Calculated properties

[PET-MAD-S 1.6 (machine-learned potential)] NbMoSSe3 (P3m1), I substituting for Se (site 1 of 3), 1 in 12 (remark: doubtful: it includes the strain energy of another functional's geometry): substitutional energy = 1.15 eV
[PBEsol] ZnCd₅S₆ (P31m) (remark: doubtful: it includes the strain energy of another functional's geometry): CdS–ZnS mixing energy (P63mc endmembers as reference) = 4.429 meV per atom
[PBEsol] Ge3C2S2 (P3), Cl substituting for S (3-fold site), 1 in 8: average DOS within approximately ±0.4 eV of the Fermi level = 0.240 states/eV per atom
[MS2] NbWSSe₃ (P3m1), neutral niobium on the tungsten site, 24 atoms per supercell, pure elements as reference (remark: doubtful: it includes the strain energy of another functional's geometry): formation energy E_f = -0.96 eV
[PBEsol] CsMn₂P₂ (I4/mmm), neutral manganese vacancy, 25 atoms per supercell, pure elements as reference: formation energy E_f = 1.72 eV
[PBE] ordered In₀.₄Al₀.₆Sb (Cm), germanium-for-indium substitution (site 1 of 2), 1 out of 6: unit cell dimension a = 7.808 angstrom, lattice constant b = 4.495 angstrom, c-axis lattice parameter = 18.67 angstrom, mean dopant–neighbour distance over the 4 closest atoms = 2.755 angstrom, ΔV_atom/V_atom = -0.445 %
[LDA (VWN)] PbCl₂ (Fm3̄m), (110) surface, film thickness 4.9 Å (remark: doubtful: it includes the strain energy of another functional's geometry): E_surf = 0.21 J/m^2
[PBE] zinc-blende InP (F-43m), (110) surface, 12.5 Å film (remark: doubtful: it includes the strain energy of another functional's geometry): E_surf = 0.59 J/m^2 [experiment: surface energy = 0.86 J/m² ((110) face, fracture surface energy)]
[SevenNet-0 (machine-learned potential)] MgZnO2 (I41/amd), (001) surface, 4.3 Å film: E_surf = 0.71 J/m^2
[PBE+D3(BJ)] Bi₂Sb₄Se₆Te₃ (C2/m), sheet, 1 monolayer: ionization energy = 5.50 eV
[PET-OMAD-S (machine-learned potential)] InSbSeTe₂ (R3m), sheet, 1 monolayer (remark: doubtful: it includes the strain energy of another functional's geometry): ΔH_f = -0.22 eV atom⁻¹
[PBE] Al₂NP (R3m), (112̄0) surface, film thickness 3.4 Å: ionization energy = 5.89 eV
[r2SCAN] InGa₃TeSe₃ (P3m1), bromine-for-selenium substitution (site 3 of 3), 1 out of 12 (remark: doubtful: the moment doesn't fit the electron count, so bands are partly filled on this k-mesh): calculated widest band gap in the vicinity of the Fermi level = 0.234 eV, calculated energy gap between occupied and unoccupied states = 0.000 eV
[PBEsol] MgZnSiO₄ (Imma), neutral magnesium vacancy, 28 atoms per supercell: mean radial displacement of the defect's first coordination shell (positive outward) = 0.090 angstrom, largest host-atom relaxation distance = 0.165 angstrom
[r2SCAN+rVV10] ZrSeS₂ (Pm) (remark: doubtful): m_e* = 0.73 m₀
[HSE03] willemite-II Si₃N₄ (I4̄3d): calculated widest band gap in the vicinity of the Fermi level = 5.283 eV, calculated energy gap between occupied and unoccupied states = 5.283 eV [experiment: Si3N4 (amorphous): band gap = 5.0 eV (approximate value)]
[r2SCAN+rVV10] HfSn₃Se₂S₆ (C2/m): m_e* = 0.52 m₀
[r2SCAN] SnGeSi₄ (P2₁), neutral tin vacancy, 24 atoms per supercell, pure elements as reference: formation energy E_f = 3.49 eV
[PBE] PtNiAl₂ (Pmn2₁), (100) surface, film thickness 6.2 Å: mean NN distance = 2.476 angstrom, height difference between the highest and lowest nuclei in the film = 4.117 angstrom, minimum nearest-neighbour distance = 2.431 angstrom
[RPBE] Li₂NbBiO₆ (R3), neutral bismuth vacancy, 40 atoms per supercell: total spin magnetic moment of the cell = 5 Bohr magnetons, highest spin moment of any atom = 0.498 Bohr magnetons
[PBE] SrPbF4 (R-3m): m_e* = 0.60 m₀
[rigid-ion Morse (force field)] ordered Sn₀.₇₅Si₀.₂₅O₂ (P2): shear modulus (VRH average) = 99.26 GPa, Hill-averaged Young's modulus = 258.1 GPa, maximum zone-centre vibrational frequency of the computational cell = 874.8 cm-1, ν (Hill average) = 0.300, v_L (polycrystal) = 7.321 km s⁻¹, speed of sound (shear waves, polycrystal) = 3.913 km s⁻¹
[revPBE+D3(BJ)] InBi (Immm): average DOS within approximately ±0.4 eV of the Fermi level = 0.476 states/eV per atom
[vdW-DF-cx] hexagonal-diamond Ge (P63/mmc), neutral F interstitial, 48-atom cell, from the pure elements (remark: doubtful: it includes the strain energy of another functional's geometry): formation energy E_f = -2.57 eV
[revTPSS] GeSb2Te4 (R3m), sheet, 1 layer (remark: doubtful): EA = 4.72 eV
[PBE+D3(BJ)] TiSnS4 (P2/m), sheet, 2 layers (remark: doubtful): work function φ = 6.35 eV
[MACE-MPA-0 (machine-learned potential)] MoSi₃C₄ (P3m1), neutral silicon vacancy (site 1 of 3), 32 atoms per supercell, pure elements as reference: formation energy E_f = 5.33 eV
[HSE06@PBE] MoSSe (Cm), sheet, 2 layers (remark: doubtful): ionization energy = 4.93 eV
[HSE06@PBE] SnBeS₂ (Cm), sheet, 2-layer (remark: doubtful): ionization energy = 6.35 eV
[HSE06@PBE] SnSO₄ (Pnma), sheet, 2-layer: calculated E_gap = 5.03 eV
[PBE] MgO, (001) film, about 8 Å thick: calculated minimum direct band gap = 3.606 eV
[PBEsol] Y₂Sc₂InN₅ (Cm), neutral indium on the scandium site (site 2 of 2), 30 atoms per supercell: mean radial displacement of the defect's first coordination shell (positive outward) = 0.078 angstrom, largest host-atom relaxation distance = 0.127 angstrom